DFT results

Task: estimate the rVV10 result for a two-dimensional crystal of NbSeTe (space group R3m, #160) (3L).
Answer: electronic DOS in a window of about ±0.2 eV centered on the Fermi energy 1.060 states/eV per atom

Task: estimate the N12 result for a (100)-oriented Sc₅Bi₄Te surface (space group I4/m, #87) (film 9.3 angstroms in thickness).
Answer: electronic DOS in a window of about ±0.2 eV centered on the Fermi energy 0.425 states/eV per atom

Q: What does HSE06 give for a (101)-oriented Y₅RuAg₄ surface (space group P4/mmm, #123) (film 10.3 angstroms in thickness)?
A: The electronic DOS in a window of about ±0.2 eV centered on the Fermi energy is 0.536 states/eV per atom.

Q: What does PBEsol give for a (010)-oriented Ge₃Se₄ surface (space group C2/m, #12) (film 9.3 angstroms in thickness)?
A: The electronic DOS in a window of about ±0.2 eV centered on the Fermi energy is 0.303 states/eV per atom.

Q: What does HSE06 give for a (110)-oriented Ni₅Cu surface (space group P4/mmm, #123) (film 3.5 angstroms in thickness) (remark: doubtful: the cells may be in different spin or electronic states, so their differences needn't come from the stated change)?
A: The electronic DOS in a window of about ±0.2 eV centered on the Fermi energy is 0.239 states/eV per atom, the degree of spin polarisation around EF is 0.76 % and the largest on-site spin moment is 0.996 μB.

Q: What does r2SCAN+SOC give for a (112̄0)-oriented V₂Ru₃Ge₂ surface (space group R3m, #160) (film 4.1 angstroms in thickness)?
A: The electronic DOS in a window of about ±0.2 eV centered on the Fermi energy is 0.740 states/eV per atom.

Q: What does PBEsol give for a (110)-oriented CrRu₂Zn surface (space group P4/mmm, #123) (film 8.1 angstroms in thickness)?
A: The electronic DOS in a window of about ±0.2 eV centered on the Fermi energy is 0.896 states/eV per atom.

Q: What does HSE06 give for a (001)-oriented AuCu₂ surface (space group I4₁/amd, #141) (film 23.0 angstroms in thickness)?
A: The electronic DOS in a window of about ±0.2 eV centered on the Fermi energy is 0.231 states/eV per atom.

Task: estimate the SCAN+rVV10 result for a (112̄0)-oriented TiCoSi₄ surface (space group R3̄m, #166) (film 7.2 angstroms in thickness).
Answer: electronic DOS in a window of about ±0.2 eV centered on the Fermi energy 0.607 states/eV per atom

Q: What does HSE06 give for the (10-10) surface of CoAl5 (space group P-3m1) (12.1 Å film)?
A: The electronic DOS in a window of about ±0.2 eV centered on the Fermi energy is 0.309 states/eV per atom, the degree of spin polarisation around EF is -8.25 % and the largest on-site spin moment is 1.780 μB.

Task: estimate the r2SCAN result for a (010) surface slab of TaPd₆Cu₅ (~12 Å slab cut parallel to the {110} planes of the tetragonal parent structure).
Answer: electronic DOS in a window of about ±0.2 eV centered on the Fermi energy 0.307 states/eV per atom

Q: What does LDA give for Ca₅LaN₄ (space group C2/m, #12)?
A: The electronic DOS in a window of about ±0.2 eV centered on the Fermi energy is 0.246 states/eV per atom.

Q: What does r2SCAN+D3(BJ) give for a (100)-oriented Pd₄AgSn surface (space group C2/m, #12) (film 16.8 angstroms in thickness)?
A: The electronic DOS in a window of about ±0.2 eV centered on the Fermi energy is 0.418 states/eV per atom.

Task: estimate the BLYP result for a (110)-oriented Ti₃Ru surface (space group Fm3̄m, #225) (film 11.0 angstroms in thickness).
Answer: electronic DOS in a window of about ±0.2 eV centered on the Fermi energy 1.694 states/eV per atom, degree of spin polarisation around EF -4.67 % and largest on-site spin moment 0.764 μB

Task: estimate the HISS result for Y₃GaSi₃ (space group Imm2, #44).
Answer: electronic DOS in a window of about ±0.2 eV centered on the Fermi energy 0.293 states/eV per atom

Q: What does HISS give for a (100)-oriented YCu₄Zn₂ surface (space group I4/mmm, #139) (film 9.5 angstroms in thickness) (remark: doubtful)?
A: The electronic DOS in a window of about ±0.2 eV centered on the Fermi energy is 0.286 states/eV per atom.